monoclinic hafnium titanium tin sulfide (Hf<sub>2</sub>TiSnS<sub>8</sub>) in Cm, monoclinic (-1.5% biaxial strain in the (100) plane) was studied in MACE-MPA-0+D3(BJ) (machine-learned potential), where its elastic strain energy equals 5.195 meV atom⁻¹ and its average of the two in-plane principal stresses (tension taken as positive) equals -2.691 GPa.
Within PET-OMAD-S (machine-learned potential), monoclinic ordered Hf<sub>0.5</sub>Ti<sub>0.5</sub>O<sub>2</sub> in C2/m, monoclinic (+0.8% biaxial strain in the (001) plane) is found to have an elastic strain energy of 1.406 meV atom⁻¹ and an average of the two in-plane principal stresses (tension taken as positive) of 2.268 GPa.
orthorhombic ordered Ta<sub>0.5</sub>Nb<sub>0.5</sub>P in Imm2, orthorhombic (-2.4% biaxial strain in the (010) plane) was studied in DFT (r2SCAN), where its elastic strain energy equals 20.38 meV atom⁻¹ and its average of the two in-plane principal stresses (tension taken as positive) equals -8.468 GPa.
alpha-Ti (-0.5% biaxial strain in the (0001) plane) was studied in GFN1-xTB (tight binding), where its elastic strain energy equals 0.697 meV atom⁻¹ and its average of the two in-plane principal stresses (tension taken as positive) equals -1.385 GPa.
orthorhombic ordered Cs<sub>0.75</sub>Rb<sub>0.25</sub>F in Cmmm, orthorhombic (+1.5% uniaxial strain along [100], other dimensions held) was studied in DFT-PBE, where its elastic strain energy equals 0.403 meV atom⁻¹ and its uniaxial normal stress (compression negative) equals 0.502 GPa.
rhombohedral Zr<sub>3</sub>HfC<sub>3</sub>N in R3m, rhombohedral (+0.8% biaxial strain in the (11-20) plane) was studied in PET-OMat-S (machine-learned potential), where its elastic strain energy equals 2.397 meV atom⁻¹ and its average of the two in-plane principal stresses (tension taken as positive) equals 3.755 GPa.
Within PET-OMat-S (machine-learned potential), Ni4GeSi3 in Pm (-1.5% biaxial strain in the (001) plane) is found to have an elastic strain energy of 4.169 meV atom⁻¹ and an average of the two in-plane principal stresses (tension taken as positive) of -3.657 GPa.
cubic platinum tin sulfide (PtSnS) in P2<sub>1</sub>3, cubic (+2.25% shear strain between [110] and [001]) was studied in DFT-PBEsol, where its elastic strain energy equals 1.722 meV atom⁻¹ and its τ equals 1.287 GPa.
Within vdW-DF-cx, 2H-WSe<sub>2</sub> (+0.8% uniaxial strain along [1-100]) is found to have an elastic strain energy of 0.718 meV atom⁻¹ and a uniaxial normal stress (compression negative) of 1.402 GPa.
Within DFT-PBEsol, AlN in F-43m (+2.25% biaxial strain in the (111) plane, other dimensions held) is found to have an elastic strain energy of 16.23 meV atom⁻¹ and an average of the two in-plane principal stresses (tension taken as positive) of 10.68 GPa.
orthorhombic indium gold oxide (InAu<sub>3</sub>O<sub>2</sub>) in Pmma, orthorhombic (+2.25% uniaxial strain along [001], other dimensions held) was studied in PET-OMat-S (machine-learned potential), where its elastic strain energy equals 2.184 meV atom⁻¹ and its uniaxial normal stress (compression negative) equals 1.526 GPa.
Cu in Fm-3m (-1% biaxial strain in the (001) plane) was studied in PET-OMAD-S (machine-learned potential), where its elastic strain energy equals 0.971 meV atom⁻¹ and its average of the two in-plane principal stresses (tension taken as positive) equals -1.433 GPa.
Within MACE-MPA-0 (machine-learned potential), monoclinic intermetallic PtNi<sub>5</sub> in P2/m, monoclinic (+1.5% uniaxial strain along [010]) is found to have an elastic strain energy of 1.955 meV atom⁻¹ and a uniaxial normal stress (compression negative) of 3.405 GPa.
Within GFN1-xTB (tight binding), hexagonal-diamond Ge in P63/mmc (-1.5% uniaxial strain along [11-20]) is found to have an elastic strain energy of 1.646 meV atom⁻¹ and a uniaxial normal stress (compression negative) of -1.478 GPa.
Within MACE-MPA-0+D3(BJ) (machine-learned potential), cubic intermetallic YPtBi in F-43m, cubic (+1.6% uniaxial strain along [001]) is found to have an elastic strain energy of 1.996 meV atom⁻¹ and a uniaxial normal stress (compression negative) of 1.610 GPa.
Within DFT-PBEsol, monoclinic ordered MgSe<sub>0.25</sub>Te<sub>0.75</sub> in Cm, monoclinic (-1.5% biaxial strain in the (001) plane) is found to have an elastic strain energy of 2.203 meV atom⁻¹ and an average of the two in-plane principal stresses (tension taken as positive) of -0.748 GPa.